{"compound": "gaseous Ti(vinyl)(NMe2)3", "system": "name: tris(dimethylamido)(vinyl)titanium", "method": "PBE0-D3(BJ)//ωB97X-D3(BJ)", "remark": "not checked against measurements", "vertical IE [eV]": 7.55, "adiabatic ionization potential with rearrangement of the cation [eV]": 6.90, "adiabatic EA [eV]": 0.50, "anion VDE [eV]": 1.00}
{"compound": "gaseous Sn(OH)(iPr-amd)", "system": "name: (N,N'-diisopropylacetamidinato)(hydroxo)tin", "method": "PBE0-D3(BJ)//ωB97X-D3(BJ)", "remark": "not checked against measurements", "vertical IE [eV]": 7.55, "first adiabatic ionization energy [eV]": 7.11}